Calculated properties

We ran r2SCAN on Hf3Zr3ReBi2 (space group Amm2) and found that its atomic volume is 22.6 Å³/atom. We ran r2SCAN on NbCu$_2$KS$_4$ (space group Ama2) and found that its atomic volume is 23.6 Å³/atom. When BeNiZr (space group P6$_3$/mmc) is calculated with r2SCAN, the atomic volume is 13.9 Å³/atom. When PtPd$_3$Ca$_2$As$_3$ (space group Imm2) is calculated with r2SCAN, the atomic volume is 19.7 Å³/atom. We ran r2SCAN on K$_2$HgS$_2$O$_6$ (space group R$\bar{3}$m) and found that its atomic volume is 23.5 Å³/atom. We ran r2SCAN+rVV10 on ThCs$_2$Br$_6$ (space group Fm$\bar{3}$m) and found that its atomic volume is 38.1 Å³/atom. We ran PBEsol on Zn$_5$Cd (space group P$\bar{6}$m2) and found that its atomic volume is 15.4 Å³/atom. When Li4SnS4 (space group Pnma) is calculated with r2SCAN, the atomic volume is 19.8 Å³/atom.